We ran r2SCAN+rVV10 on BaZnOTe (P63mc) and found that its electric field gradient Vzz at Te is -13.2 ×10²¹ V/m² and its EFG asymmetry parameter η at the Te site is 0.00.
We ran r2SCAN meta-GGA on Mg2GaGe (Amm2) and found that its worst-axis ρ0λ is 31.0 ×10⁻¹⁶ Ω m².